metathesis reaction YCl3 + AlH(CH3)2 → YHCl2 + Al(CH3)2Cl in the gas phase | ωB97X-D3(BJ) | Y–Cl bond distance (reacting bond, first reactant) 2.43 Å | Y-Cl Mayer BO (reacting bond, reactant 1) 1.02 | Hirshfeld partial charge on the Y atom of the first reactant 0.87 e | Al–H interatomic distance for the bond undergoing reaction in the second reactant 1.59 Å | Mayer bond order of the reacting Al-H bond in the second reactant 0.94 | q(Al) (Hirshfeld, second reactant) 0.55 e